Computed values

formula & space group & system & functional & remark & result \\
\hline
InAl4P2As3 & Cm, no. 8 & - & r2SCAN & - & theoretical minimum direct energy gap 2.296 eV \\
NbMo15 & Pm-3m, no. 221 & neutral B interstitial, Nb-rich limit, 32-atom supercell & BEEF-vdW & doubtful: it includes the strain energy of another functional's geometry & defect formation enthalpy ΔHf 1.92 eV \\
Na2H4AlO4Cl & P4/nmm, no. 129 & neutral Al vacancy, simulation box of 48 atoms & PBEsol & - & total spin moment ms of the cell 1 Bohr magnetons; maximum local spin moment 0.336 Bohr magnetons \\
FeNi5 & Pmmm, no. 47 & - & PBEsol & - & lowest zone-center optical phonon frequency (negative if imaginary) 109.8 cm^-1 \\
LaY4Al2 & - & (11-20) film, about 8 Å thick (on the ordered crystal's own axes), with In for the outermost Al & PBEsol & - & theoretical band-gap energy 0.00 eV \\
IrRh4 & R-3m, no. 166 & Co incorporated on the Rh sublattice (next to 3 Ir and 9 Rh), substituted fraction x = 1/28 & r²SCAN+rVV10 & doubtful: it includes the strain energy of another functional's geometry & substitution energy E_sub 0.21 eV \\
EuZn2Sn2 & P4/nmm & (100) surface, 6.8 Å film & HSE06 & - & work function Φ 4.21 eV \\
La3Pt3InGaSn & Pm, no. 6 & - & PBEsol & - & polycrystalline longitudinal elastic wave velocity vl 3.822 km/s; transverse elastic wave velocity in the polycrystal 1.953 km/s; elastic-constant Debye temperature TD 231.0 K \\
YInN2 & Pmmm, no. 47 & - & r2SCAN & - & CBM effective mass 0.18 m_0 \\
SrAg2Al2 & I4/mmm, no. 139 & (100) facet, 4.3 Å thick layer & PBEsol & - & specific surface energy 1.01 J m-2 \\
WMoSSe3 & - & neutral Se vacancy (site 1 of 3) in a sheet, simulation box of 36 atoms & optB88-vdW & doubtful & ionization energy 5.76 eV \\
MgGa2SiN4 & I-42m, no. 121 & (100) facet, 4.5 Å thick layer & HSE06 & - & theoretical band-gap energy 0.30 eV \\
CuSbS & Pnma & Nb substituting for Sb, 1 in 8 & PBEsol & doubtful: the moment doesn't fit the electron count, so bands are partly filled on this k-mesh & total spin moment ms of the cell 1.334 Bohr magnetons; maximum local spin moment 0.707 Bohr magnetons \\
Y4CuIn & P2_1/m, no. 11 & (010) facet, 3.5 Å thick layer & PBEsol & - & DOS within ~0.2 eV of EF 1.422 states/eV per atom \\
MgCu2Zn4 & R-3m, no. 166 & (0001) facet, 12.4 Å thick layer & HISS & - & work function Φ 3.88 eV \\
CeGa2 & P6/mmm, no. 191 & - & r2SCAN & - & DOS within ~0.4 eV of EF 1.131 states/eV per atom; spin polarization ratio near the Fermi energy 56.17 %; maximum local spin moment 0.932 Bohr magnetons \\